Calculated properties

formula & space group & functional & calculated band gap Eg [eV] \\
\hline
WO2 & C2/c & HSE06+D3(BJ) & 0.0 \\